DFT results

B2GP-PLYP-D3(BJ)//ωB97X-D3(BJ) gives Cu⁺ formation with allyl radical loss by electron impact in the gas phase (e + Cu(C3H5) → Cu⁺ + C3H5 + 2e) (remark: not checked against measurements) a reaction threshold energy from thermochemistry at 0 K of 9.67 eV.

B2GP-PLYP-D3(BJ)//ωB97X-D3(BJ) predicts that the gas-phase dissociative electron attachment e⁻ + AlMe2(OPh) → AlMe2 + OPh⁻ (remark: not checked against measurements) has a reaction threshold energy from thermochemistry at 0 K of 2.16 eV.

CCSD(T)//ωB97X-D3(BJ) predicts that dissociative electron attachment to gas-phase HfCl$_{3}$Br yielding HfCl$_{3}$⁻ + Br (remark: not checked against measurements) has a reaction threshold energy from thermochemistry at 0 K of 3.06 eV.

CCSD(T)//ωB97X-D3(BJ) predicts that the gas-phase dissociative ionization e⁻ + InH(OtBu) → In(OtBu) + H⁺ + 2 e⁻ (remark: not checked against measurements) has a reaction threshold energy from thermochemistry at 0 K of 14.43 eV.

r2SCAN-D4//ωB97X-D3(BJ) predicts that the gas-phase dissociative electron attachment e⁻ + IrCp(CO)(PF3) → IrCp(PF3)⁻ + CO (remark: not checked against measurements) has a reaction threshold energy from thermochemistry at 0 K of 1.48 eV.

PBE0-D3(BJ)//ωB97X-D3(BJ) predicts that the gas-phase dissociative electron attachment e⁻ + Mo(NtBu)(NH2) → Mo(NH2)⁻ + NtBu (remark: not checked against measurements) has a reaction threshold energy from thermochemistry at 0 K of 4.12 eV.

B2GP-PLYP-D3(BJ)//ωB97X-D3(BJ) predicts that the gas-phase dissociative electron attachment e⁻ + AcOMe → CH3OCO⁻ + CH3 (parent molecule: methyl acetate) (remark: not checked against measurements) has a reaction threshold energy from thermochemistry at 0 K of 2.71 eV.

CCSD(T)//ωB97X-D3(BJ) gives the gas-phase dissociative ionization e⁻ + Se(iPr)Cl → Se(iPr)⁺ + Cl + 2 e⁻ (remark: not checked against measurements) a reaction threshold energy from thermochemistry at 0 K of 11.23 eV.

r2SCAN-D4//ωB97X-D3(BJ) predicts that dissociative ionization of gaseous TaI$_{5}$ into TaI$_{4}$ + I⁺ + 2 e⁻ by electron impact (remark: not checked against measurements; includes a large, rough spin-orbit shift) has a reaction threshold energy from thermochemistry at 0 K of 12.36 eV.

CCSD(T)//ωB97X-D3(BJ) gives the gas-phase ion-pair formation e⁻ + Et2S → CH3CHSCH2CH3⁺ + H⁻ + e⁻ (parent molecule: diethyl sulfide) (remark: not checked against measurements) a reaction threshold energy from thermochemistry at 0 K of 9.53 eV.

r2SCAN-D4//ωB97X-D3(BJ) gives dissociative ionization of gaseous InBrI into InBr + I⁺ + 2 e⁻ by electron impact (remark: not checked against measurements) a reaction threshold energy from thermochemistry at 0 K of 11.47 eV.

B2GP-PLYP-D3(BJ)//ωB97X-D3(BJ) gives the gas-phase dissociative ionization e⁻ + FeOBr → FeO⁺ + Br + 2 e⁻ (remark: not checked against measurements) a reaction threshold energy from thermochemistry at 0 K of 12.00 eV.

ωB97M-V//ωB97X-D3(BJ) predicts that the gas-phase dissociative ionization e⁻ + AlH2(NEt2) → AlH(NEt2) + H⁺ + 2 e⁻ (remark: not checked against measurements) has a reaction threshold energy from thermochemistry at 0 K of 17.18 eV.

B2GP-PLYP-D3(BJ)//ωB97X-D3(BJ) gives the gas-phase dissociative electron attachment e⁻ + c-C4F7 → c-C4F6⁻ + F (parent molecule: heptafluorocyclobutyl radical) (remark: not checked against measurements) a reaction threshold energy from thermochemistry at 0 K of 1.60 eV.

B2GP-PLYP-D3(BJ)//ωB97X-D3(BJ) gives the gas-phase dissociative ionization e⁻ + AlMe2(nPr) → AlMe(nPr) + CH3⁺ + 2 e⁻ (remark: not checked against measurements) a reaction threshold energy from thermochemistry at 0 K of 13.24 eV.

CCSD(T)//ωB97X-D3(BJ) predicts that ZrF$_{2}$(OH)⁺ formation from gas-phase ZrF$_{3}$(OH) (e⁻ + ZrF$_{3}$(OH) → ZrF$_{2}$(OH)⁺ + F + 2e⁻) (remark: not checked against measurements) has a reaction threshold energy from thermochemistry at 0 K of 14.11 eV.